Crystal & Case & Functional & Remark & Result \\
\hline
the reaction (CH3)2NNH2* → CH3N(CH2)NH2* + H* on Mo(110) precovered with 8.0 Cl per nm² & 1.12 nm² cell & r²SCAN+rVV10//rev-vdW-DF2 & the same calculation in rev-vdW-DF2 missed its lab check on clean surfaces' barriers; the layer rearranges into a higher form than its reference, and a lower one may exist; the barrier may be too high, as the path starts above the reactants' lowest state & forward activation barrier from the adsorbed reactant 1.03 eV \\
CH$_3$CH(CH$_3$)OH* → CH$_3$CH(CH$_3$)O* + H* on Rh(111) precovered with 3.0 PF$_3$/nm² & in-plane cell area 1.01 nm² & optB88-vdW//rev-vdW-DF2 & the same calculation in rev-vdW-DF2 missed its lab check on clean surfaces' barriers & forward activation barrier from the adsorbed reactant 0.93 eV; transition-state energy relative to that on the clean surface, both referenced to the gas phase -0.15 eV \\
SiH(CH$_3$)$_3$* → Si(CH$_3$)$_3$* + H* on Ru(0001) precovered with 5.9 Cl/nm² & in-plane cell area 1.02 nm² & optB88-vdW//rev-vdW-DF2 & the same calculation in rev-vdW-DF2 missed its lab check on clean surfaces' barriers & forward activation barrier from the adsorbed reactant 0.35 eV \\